Computed values

According to DFT (r2SCAN), FeB-type HfSi (remark: metallic, and in good metals electrons carry most of the heat) has a κ_e (Wiedemann–Franz, 300 K) of 41.00 W/(m K), a Debye velocity v_D of 3.53 km s⁻¹, a maximum sound velocity over all directions of 5.87 km s⁻¹, a min. single-crystal sound speed (all directions) of 2.64 km s⁻¹, an acoustic impedance Z (polycrystal) of 55.3 MRayl and a Cahill–Watson–Pohl κ_L,min at room temperature of 0.89 W/(m K).
According to r2SCAN+rVV10, Hf₂AlN MAX phase (remark: without scattering by electrons; metallic, and in good metals electrons carry most of the heat; the lattice part leaves out scattering by electrons, so may be too high) has a r²SCAN Wiedemann-Franz electronic thermal conductivity κ_el at room temperature of 40.00 W/(m K), a phononic thermal conductivity κ_ph parallel to the crystallographic a axis at room temperature from the BTE at the r2SCAN level of 29.37 W/(m K), a BTE-calculated b-direction phonon thermal conductivity κ_ph at room temperature in r2SCAN of 29.37 W/(m K), a lattice contribution to the c-axis thermal conductivity at room temperature from Boltzmann transport theory at the r2SCAN level of 17.04 W/(m K), an average LTC at room temperature excluding isotope scattering, from r2SCAN Boltzmann transport calculations of 26.29 W/(m K) and a maximum directional lattice thermal conductivity at room temperature from the Boltzmann transport equation with r2SCAN of 29.37 W/(m K).
At the DFT (r2SCAN) level, cubic Ti₃Al₂O (P4₁32, cubic) (remark: without scattering by electrons; metallic, and in good metals electrons carry most of the heat; the lattice part leaves out scattering by electrons, so may be too high) shows a κ_e (Wiedemann–Franz, 300 K) of 6.90 W/(m K), a phononic thermal conductivity κ_ph parallel to the crystallographic a axis at room temperature from the BTE at the r2SCAN level of 16.95 W/(m K), a BTE-calculated b-direction phonon thermal conductivity κ_ph at room temperature in r2SCAN of 16.95 W/(m K), a lattice contribution to the c-axis thermal conductivity at room temperature from Boltzmann transport theory at the r2SCAN level of 16.95 W/(m K), an average LTC at room temperature excluding isotope scattering, from r2SCAN Boltzmann transport calculations of 17.38 W/(m K) and a maximum directional lattice thermal conductivity at room temperature from the Boltzmann transport equation with r2SCAN of 16.95 W/(m K).
According to Boltzmann equation in the hybrid HSE06, LaCoPO (P4/nmm) (remark: without scattering by electrons or spins, k-mesh untested; metallic, and in good metals electrons carry most of the heat; the lattice part leaves out scattering by electrons, so may be too high) has an electronic contribution to the thermal conductivity (WF law, PBEsol, 300 K) of 26.00 W/(m K), an anisotropy factor κ_lat(max)/κ_lat(min) at room temperature from the BTE with the HSE06 hybrid functional of 4.07, a phonon thermal conductivity κ_ph in the direction where it is lowest, from the Boltzmann equation with HSE06 at room temperature of 5.60 W/(m K) and a Tr(κ_ph)/3 at room temperature at the HSE06 level of 17.08 W/(m K).
At the DFT (r2SCAN) level, PdRhO2 (R-3m) (remark: without scattering by electrons; metallic, and in good metals electrons carry most of the heat; the lattice part leaves out scattering by electrons, so may be too high) shows a κ_e (Wiedemann–Franz, 300 K) of 54.00 W/(m K), a phononic thermal conductivity κ_ph parallel to the crystallographic a axis at room temperature from the BTE at the r2SCAN level of 80.36 W/(m K), a BTE-calculated b-direction phonon thermal conductivity κ_ph at room temperature in r2SCAN of 80.36 W/(m K), a lattice contribution to the c-axis thermal conductivity at room temperature from Boltzmann transport theory at the r2SCAN level of 80.98 W/(m K), an average LTC at room temperature excluding isotope scattering, from r2SCAN Boltzmann transport calculations of 85.55 W/(m K) and a maximum directional lattice thermal conductivity at room temperature from the Boltzmann transport equation with r2SCAN of 80.98 W/(m K).
According to Boltzmann equation in r2SCAN, hexagonal Mg₂InN (P6₃/mmc, hexagonal) (remark: without scattering by electrons; metallic, and in good metals electrons carry most of the heat; the lattice part leaves out scattering by electrons, so may be too high) has a r²SCAN Wiedemann-Franz electronic thermal conductivity κ_el at room temperature of 18.00 W/(m K), a max/min LTC anisotropy at room temperature (DFT-r2SCAN + BTE) of 4.85, a lowest directional κ_L at room temperature (r2SCAN, phonon BTE) of 1.85 W/(m K) and a r2SCAN direction-averaged lattice thermal conductivity κ_L at room temperature of 6.61 W/(m K).
At the Boltzmann equation in r2SCAN+rVV10 level, rhombohedral Ge₃Te₄ (R-3m, rhombohedral) (remark: without scattering by electrons; metallic, and in good metals electrons carry most of the heat; the lattice part leaves out scattering by electrons, so may be too high) shows a r²SCAN Wiedemann-Franz electronic thermal conductivity κ_el at room temperature of 10.00 W/(m K), a max/min LTC anisotropy at room temperature (DFT-r2SCAN + BTE) of 4.32, a lowest directional κ_L at room temperature (r2SCAN, phonon BTE) of 0.56 W/(m K) and a direction-averaged lattice thermal conductivity κ_L at room temperature from dispersion-corrected r2SCAN of 1.8 W/(m K).
At the Boltzmann equation in r2SCAN level, cubic Mg₃GaN (Pm-3m, cubic) (remark: without scattering by electrons; metallic, and in good metals electrons carry most of the heat; the lattice part leaves out scattering by electrons, so may be too high) shows a r²SCAN Wiedemann-Franz electronic thermal conductivity κ_el at room temperature of 55.00 W/(m K), a max/min LTC anisotropy at room temperature (DFT-r2SCAN + BTE) of 1.00, a lowest directional κ_L at room temperature (r2SCAN, phonon BTE) of 7.96 W/(m K) and a r2SCAN direction-averaged lattice thermal conductivity κ_L at room temperature of 7.96 W/(m K).
According to hybrid DFT (HSE06), hexagonal Hf₂GaN (P6₃/mmc, hexagonal) (remark: without scattering by electrons; metallic, and in good metals electrons carry most of the heat; the lattice part leaves out scattering by electrons, so may be too high) has a r²SCAN Wiedemann-Franz electronic thermal conductivity κ_el at room temperature of 33.00 W/(m K), an a-axis lattice thermal conductivity at room temperature (BTE, HSE06) of 16.43 W/(m K), a lattice contribution to the thermal conductivity along b at room temperature (Boltzmann transport, HSE06 hybrid functional) of 16.43 W/(m K), a lattice thermal cond. κ_latt ∥ c (T = 300 K, HSE06, Boltzmann eq.) of 10.44 W/(m K), a mean phonon thermal conductivity κ_ph at room temperature for isotopically pure material (Boltzmann transport, HSE06) of 14.83 W/(m K) and a phonon thermal conductivity in the direction of highest conductivity at room temperature from HSE06 Boltzmann transport calculations of 16.43 W/(m K).
According to hybrid DFT (HSE06), hexagonal Y₃InN₂ (P6₃/mmc, hexagonal) (remark: without scattering by electrons; metallic, and in good metals electrons carry most of the heat; the lattice part leaves out scattering by electrons, so may be too high) has an electronic contribution to the thermal conductivity (WF law, PBEsol, 300 K) of 27.00 W/(m K), an a-axis lattice thermal conductivity at room temperature (BTE, HSE06) of 7.63 W/(m K), a lattice contribution to the thermal conductivity along b at room temperature (Boltzmann transport, HSE06 hybrid functional) of 7.63 W/(m K), a lattice thermal cond. κ_latt ∥ c (T = 300 K, HSE06, Boltzmann eq.) of 3.89 W/(m K), a mean phonon thermal conductivity κ_ph at room temperature for isotopically pure material (Boltzmann transport, HSE06) of 6.39 W/(m K) and a phonon thermal conductivity in the direction of highest conductivity at room temperature from HSE06 Boltzmann transport calculations of 7.63 W/(m K).
According to Boltzmann equation in r2SCAN, hexagonal Sc₃GeN₂ (P6₃/mmc, hexagonal) (remark: without scattering by electrons; metallic, and in good metals electrons carry most of the heat; the lattice part leaves out scattering by electrons, so may be too high) has a r²SCAN Wiedemann-Franz electronic thermal conductivity κ_el at room temperature of 22.00 W/(m K), a r2SCAN anisotropy ratio (max/min) of the lattice thermal conductivity κ_L at room temperature of 1.42, a lowest directional κ_L at room temperature (r2SCAN) of 5.76 W/(m K) and a κ_l,avg (300 K, phonon BTE, r2SCAN) of 7.39 W/(m K).
At the Boltzmann equation in r2SCAN level, tetragonal ZrTe₄ (P4/mcc, tetragonal) (remark: without scattering by electrons; metallic, and in good metals electrons carry most of the heat; the lattice part leaves out scattering by electrons, so may be too high) shows a r²SCAN Wiedemann-Franz electronic thermal conductivity κ_el at room temperature of 8.10 W/(m K), a max/min LTC anisotropy at room temperature (DFT-r2SCAN + BTE) of 1.62, a lowest directional κ_L at room temperature (r2SCAN, phonon BTE) of 3.29 W/(m K), a κ_l,avg (300 K, phonon BTE, r2SCAN) of 3.97 W/(m K) and a direction-averaged κ_L (r2SCAN, 300 K, 50 nm grains) of 1.9 W/(m K).